First-principles data

compound & case & theory & remark & result \\
\hline
gaseous InMe2(PH3)⁻ & singlet, in loosely held pieces, anion of: dimethyl(phosphine)indium & ωB97X-D3(BJ) & - & net Hirshfeld charge on the In atom -0.17 e \\
gaseous InCl(NH3)⁻ & doublet, in loosely held pieces, anion of: amminechloroindium & ωB97X-D3(BJ) & - & net Hirshfeld charge on the In atom -0.43 e; net Hirshfeld charge on the Cl atom -0.51 e; spin population (Hirshfeld) of the indium atom 0.92; spin population (Hirshfeld) of the chlorine atom 0.04 \\
gaseous In(OH2)⁻ & triplet, in loosely held pieces, anion of: aquaindium & ωB97X-D3(BJ) & - & net Hirshfeld charge on the In atom -0.83 e; spin population (Hirshfeld) of the indium atom 1.82 \\
gaseous InMe(OSiH3)⁻ & singlet, anion of: methyl(siloxo)indium & ωB97X-D3(BJ) & - & net Hirshfeld charge on the In atom 0.00 e; Hirshfeld charge of the methyl ligand -0.39 e; Hirshfeld charge on the siloxo ligand -0.61 e \\
gaseous InCl2(OMe)⁻ & doublet, anion of: dichloro(methoxo)indium & ωB97X-D3(BJ) & - & net Hirshfeld charge on the In atom 0.30 e; Hirshfeld net atomic charge on each chlorine -0.42 e; net Hirshfeld charge on the methoxide ligand -0.46 e; spin population (Hirshfeld) of the indium atom 0.73; Hirshfeld spin population on each Cl atom 0.10; integrated spin density on the MeO moiety (Hirshfeld partitioning) 0.08 \\
gaseous InMe2(NH2) & name: amidodimethylindium & ωB97X-D3(BJ) & - & net Hirshfeld charge on the In atom 0.63 e; Hirshfeld partial charge on each Me ligand -0.19 e; Hirshfeld fragment charge of the amide (NH2) ligand -0.25 e \\
gaseous InH(NH2)⁻ & singlet, anion of: amidohydridoindium & ωB97X-D3(BJ) & a structure keeps a stray imaginary mode & net Hirshfeld charge on the In atom -0.28 e; Hirshfeld charge q of the H atom bonded only to the central In -0.29 e; Hirshfeld fragment charge of the amide (NH2) ligand -0.43 e \\
gaseous InH2(NH2) & name: amidodihydridoindium & ωB97X-D3(BJ) & - & net Hirshfeld charge on the In atom 0.51 e; Hirshfeld charge on each terminal H atom bonded to the central In -0.14 e; Hirshfeld fragment charge of the amide (NH2) ligand -0.23 e \\